Calculated properties

[ωB97X-D3(BJ)] silylation channel of the gas-phase HfI₄ + SiH₄ reaction leading to Hf(SiH₃)I₃ + HI: activation entropy at 298 K and 1 bar relative to the separated reactants on the singlet surface = -115.5 J/(mol K), ZPE contribution to ΔH‡ relative to the separated reactants on the singlet surface = -5.2 kJ/mol
[DFT (r2SCAN)] Cl on O's site in amorphous InGaZnO4 (cooled at 3 K/ps), charge +1, as a chloride ion, with Cl bonded to In at 2.47 Å, Zn at 2.49 Å (remark: a learned potential made the glass): highest harmonic LVM wavenumber of the defect in a rigid host = 286 cm⁻¹, Bader charge q_Bader of that Cl = -0.65 e
[RPBE//rev-vdW-DF2] CH₃N(C)CH* → CH₃NC* + CH* on Ru(0001) (remark: not checked against measurements): ΔE_r (each adsorbed species calculated separately) = -0.81 eV
[HISS] substitutional fluorine impurity (F_O) in amorphous In-Ga-Zn-O of composition In:Ga:Zn = 3:1:1, site: O, original coordination: 3 In (2.06, 2.06, 2.17 Å), Fermi level: CBM, reference states: ½F₂ and ½O₂ (remark: a learned potential made the glass; not checked against measurements; one site in one model): energy required to form the defect in charge state +1 = -1.31 eV, energy required to form the defect in charge state -1 = -0.96 eV
[r2SCAN-D4//ωB97X-D3(BJ)] gaseous NbO(OMe)⁻, quartet, anion of: methoxooxoniobium (remark: the doublet is spin-contaminated, so the true gap may differ much; a ground state's spin is unsure): doublet–quartet electronic energy gap (E_D − E_Q) = 0.18 eV
[LAK] Ti₂TlC MAX phase, r2SCAN-optimized geometry: average Fermi velocity = 5.51 ×10⁵ m/s
[B2GP-PLYP-D3(BJ)//ωB97X-D3(BJ)] gas-phase electron-impact dissociative ionization e + SiHCl₂I → SiCl₂I⁺ + H + 2e (remark: not checked against measurements): thermochemical reaction threshold ΔE(0 K) = 11.22 eV
[transition-state theory on r2SCAN+rVV10] clean Mo(110), (benzene)(1,3-cyclohexadiene)ruthenium adsorbed, supercell area 1.12 nm², p_gas = 10 Pa (remark: crowded by its periodic images; the adsorbed molecule has a nearly broken bond): log10 θ_eq of the intact molecule at 250 °C, neglecting reactions = 0.0